Simulation summary

Compound & Symmetry & Case & Functional & Remark & Result \\
\hline
gaseous SnMeI2 & - & name: diiodo(methyl)tin & binary-encounter-Bethe (BEB) theory on G0W0 levels//ωB97X-D3(BJ) & this method missed its lab check & total electron-impact ionization cross section at the peak 19.0 Å² \\
α-cristobalite SiO2(101) with 4.9 single silanols per nm² & - & band of the Al-O stretch of O bonded to two Al and C (mixed with the rock of CH3 bonded to C; skeletal bend at Al bonded to C and three O; one mode per cell) at the reacting site after the step O-SiMe3* + [AlMe2(OiPr)]2 → O-Al2Me3(OiPr)2* + SiMe4 (earlier: SiMe3(NMe2) binds at O-H and loses NMe2 as HNMe2), 1.6 nm² cell & r2SCAN+rVV10 & the product may have lower forms & mean internuclear distance r of the bonds taking part in the stretch 1.852 Å; bond-parallel Cartesian force constant k∥ between the two bonded atoms 8.0 eV/Å²; share of the assigned vibration in the band 35 % \\
ruthenium metal & #194 & W_Ru + H_i defect complex, 96-site supercell, 3.32 Å apart, sharing 3 host neighbours, H beside 6 Ru & PBEsol on rescaled r2SCAN geometries & not checked against measurements & binding energy Eb (positive values indicate an attractive interaction) 0.022 eV \\
O vacancy near the interface of SiO2 on strain-relaxed Si0.25Ge0.75(001) & - & 0.1 Å into the Si0.25Ge0.75 from interface 1, total charge 0, reaction: Si-Si + H2 → Si-H + H-Si & r2SCAN+rVV10 + transition-state theory with a kT/h prefactor & one path at one site in one model; may include a change elsewhere in the stack; the reactants have a lower arrangement; not checked against measurements & order of magnitude, log10(k/s⁻¹), of the forward rate with zero-point vibrational energy correction at 125 °C -14.8; order of magnitude, log10(k/s⁻¹), of the forward rate with zero-point vibrational energy correction at 400 °C -3.2 \\
gas-phase reaction [ZnMe(OH)]2 → 2 ZnMe(OH) & - & - & a collision-limit estimate on CCSD(T)//PBE0-D3(BJ) & not checked against measurements & log10 of the upper limit to the high-pressure-limit rate constant (s⁻¹) at 200 °C 1.5 \\
Si(100)-(2×1), with one H on each dimer atom & - & band of the symmetric C-H stretch of CH3 bonded to O (one mode per cell) at the reacting site after the step Si-H* + Hf(MeCp)2Me(OMe) → Si-Hf(MeCp)2(OMe)* + CH4, 1.2 nm² cell & rev-vdW-DF2 & the product may have lower forms & mean internuclear distance r of the bonds taking part in the stretch 1.108 Å \\
substitutional Rh at the Si site 2.5 Å below the Ni/Si-terminated NiSi(111) surface & - & axes b < a < c & RPBE on rescaled rev-vdW-DF2 geometries & the same calculation in rev-vdW-DF2 missed its lab check on pure metals & E_f(Rh_Si) with respect to solid Rh and Si 1.10 eV; energy change on moving the impurity to this site from an equivalent site 4.9 Å below the surface -0.40 eV \\
molybdenite (molybdenum(IV) sulfide) & #194 & C–F defect pair (C_S–F_S), 2H polytype, at the measured lattice, charge 0, C3v symmetry, local vibrational mode: the highest of 2 & DFT-r2SCAN & - & ν_harm 643 cm^-1; ω_harm (¹²C → ¹³C at the defect's C) 622 cm^-1 \\
transition state of the aqueous hydrolytic cleavage of Sc-O in ScF2(H2O)-OSc(OH)2(H2O) (Sc2O3 model cluster) & - & 3 further explicit waters, in pure water, hydrolysis; at this point: Sc-O breaks & B3LYP-D4/C-PCM & - & abs(ν_imag) 68 cm^-1 \\
4H-silicon carbide & #186 & P–C defect pair (P_C–C_i), on the quasi-cubic site of C, net spin 0 μB at charge +3 and 1 μB at charge +2, in a metastable form at charge +3 & DD-r2SCAN & it has rearranged away from the named sites; the pair isn't bound at some charges; such values missed their lab check & Franck–Condon energy EFC in final charge state +3, from the ground-state geometry of initial charge state +2 0.74 eV; Franck–Condon energy EFC in final charge state +2, from the ground-state geometry of initial charge state +3 0.77 eV \\
amorphous Ga-Zn oxide (Ga:Zn = 1:5) & - & O atom (neighbours Zn at 1.92 Å (which has 4 O), Ga at 1.96 Å (5 O), Zn at 2.05 Å (4 O), Zn at 2.11 Å (4 O)), defect-free, quenched sample 6, 1 eV broadening, energy scale calibrated to ZnO's measured peak & r2SCAN with a full core hole & not checked against measurements; a learned potential made the glass & O K-edge absorption cross section at the 1st of 4 peaks 1.03 Mb; O K-edge absorption cross section at the 2nd of 4 peaks 0.80 Mb; σ_abs at the 3rd of 4 O K-edge peaks 0.31 Mb; cross section at the 4th of 4 maxima in the O K-edge XANES 0.43 Mb \\
wurtzite AlN co-doped with In (16.7% of cation sites) and La (16.7% of cation sites) & - & stress-free, one quasi-random Al32In8La8N48 cell, uniform polarization reversal through the layered hexagonal structure & r2SCAN+rVV10 & not checked against measurements & energy barrier for polarization reversal 327.8 meV per formula unit; energy of the polarization-reversed state with respect to the starting state, for a fixed dopant arrangement 0.1 meV per formula unit; Psp (half the switching charge along c) 117.4 μC/cm2 \\